Compound, Space group, Case, Theory, Remark, Result
CO2, -, "film with its surfaces parallel to the (0001) planes, ~8 Å thick, outermost O replaced by S", PBE+D3(BJ), -, VBM depth below vacuum 5.80 eV
Na2Sr2CS, "P-6, hexagonal", "Cl_{S} center (site 2 of 3), 1 out of 6", PBEsol, -, unit-cell edge length a 7.195 Å; c-axis length 8.726 Å; ⟨d⟩ from the doped site to its 9 NNs 3.139 Å; volumetric strain based on volume per atom 1.074 %
BPS4 (100) surface, "I-4, tetragonal", slab thickness = 10.6 Å, PBEsol, -, specific surface energy 0.59 J m⁻²
In2GaNAs2, "Imm2, orthorhombic", -, PET-OMAD-S (machine-learned potential), -, K0 73 GPa
RuIr (11-20) surface, "R-3m, rhombohedral", slab thickness = 5.4 Å, PBEsol, -, ⟨dNN⟩ 2.534 Å; slab thickness d between the centres of the outermost atoms 3.682 Å; smallest interatomic separation 2.527 Å
TiW (010) surface, "Cmmm, orthorhombic", slab thickness = 4.5 Å, r2SCAN, -, specific surface energy 2.67 J m⁻²
Ir2Ni, -, "(0001) film, about 13 Å thick ({111} on the underlying cubic axes), with Ru for the outermost Ir", PBE, -, work function Φ 5.27 eV
LaSi2TaO8, I-4m2, "(100) surface, 10.4 Å film", PBE, -, electron affinity 4.02 eV
InGaAlSb3 (11-20) surface, "P3m1, trigonal", slab thickness = 8.9 Å, PBE+D3, -, calculated E_gap 0.78 eV
C54 TiSi2, -, "Ga_{Si} center, 6.25% Ga doping", PBEsol, -, unit-cell edge length a 4.777 Å; b-axis lattice constant 8.205 Å; c-axis length 8.532 Å; ⟨d⟩ from the doped site to its 10 NNs 2.684 Å; volumetric strain based on volume per atom 1.039 %
MgIn5, P-62m, "(10-10) surface, 15.1 Å film", r2SCAN, doubtful: it includes the strain energy of another functional's geometry, specific surface energy 0.34 J m⁻²
AlN, -, "film with its surfaces parallel to the (10-10) planes, with a thickness of about 14 Å", PBE0@PBE, -, electron affinity 2.29 eV